| Crystal | Symmetry | Functional | Remark | Enthalpy of formation [eV per atom] |
|---|---|---|---|---|
| Zr2NbVN4 | Pmm2 | DFT (LDA) | doubtful: it includes the strain energy of another functional's geometry | -1.92 |
| TaAu2Cu | P4/mmm | DFT-PBEsol | - | -0.08 |
| V2BC | Amm2 | rVV10 | - | -0.47 |
| HfIr2In | I4/mmm | DFT (LDA) | - | -0.70 |